DFT results

[r²SCAN+rVV10] rhombohedral Hf2InS [R3m]: atomic volume = 19.7 Å3/atom
[DFT-HSE06] tau-MnAl, -1% uniaxial deformation along [100] (remark: doubtful): strain energy = 0.925 meV atom⁻¹, axial stress under uniaxial loading (tensile positive) = -1.828 GPa
[SOGGA] Mg2Zn2SeTe3 [Cm] (remark: doubtful): average ε_∞ = 7.011, long-wavelength index of refraction (isotropic average) = 2.648
[DFT-HSE06] tetragonal K2SrMgP2 [P-4m2]: computed energy band gap = 1.91 eV
[RPA@r²SCAN] cubic TiRhCuGa [F-43m]: enthalpy of formation = -0.54 eV per atom
[vdW-DF2] monoclinic BaSrPtO3 [C2/m]: harmonic average of the effective mass of holes over crystal directions = 2.021 m₀
[DFT-PBEsol] rhombohedral CsBiSTe [R3m]: lowest q = 0 optical phonon frequency ν_opt (minus sign if imaginary) = 43.80 1/cm, average ε_∞ = 9.893, directionally averaged lattice thermal conductivity κ_L at room temperature = 1.339 W/m·K, in-plane (⊥ c) lattice thermal conductivity at room temperature = 1.461 W/m·K, c-axis component of the lattice thermal conductivity tensor at room temperature = 1.096 W/m·K, κ_l,avg (300 K, no isotope scattering) = 1.342 W/m·K
[PET-OMat-S (machine-learned potential)] triclinic MgZn3Ge4As8 [P1]: compression modulus = 56 GPa
[PBEsol+U] orthorhombic CsRbNiO2 [Cmcm]: maximum atom-resolved spin moment = 1.453 μB
[DFT-HSE06] tetragonal CsLi2F3 [I4/mmm]: computed direct band gap = 9.448 eV
[HISS] rhombohedral Ca2Co3Au [R-3m]: magnetic moment = 0.82 μ_B/atom
[AM05] wurtzite AlSb [P63mc]: enthalpy of formation = -0.10 eV per atom [expt.: AlSb (zincblende, F-43m): formation enthalpy -50.2 kJ/mol (300 K)]
[rVV10] tetragonal PtS [P42/mmc], -1% uniaxial deformation along [100]: computed energy band gap = 0.19 eV [expt.: unstrained PtS (tetragonal, B17, P42/mmc): optical gap 0.8 eV (polycrystal)]
[SevenNet-0 (machine-learned potential)] scheelite LaNbO4: enthalpy of formation = -3.14 eV per atom
[DFT-PBEsol] PrRhSi [P4/nmm]: enthalpy of formation = -0.95 eV per atom
[optB88-vdW] rhombohedral Ba2AuCu [R3m], +2.4% uniaxial deformation along [1-100]: density of states N(E) averaged over approximately E_F ± 0.2 eV = 0.625 states/eV per atom, avg. Fermi velocity v_F = 3.675 10⁵ m/s, strain energy = 2.388 meV atom⁻¹, axial stress under uniaxial loading (tensile positive) = 0.838 GPa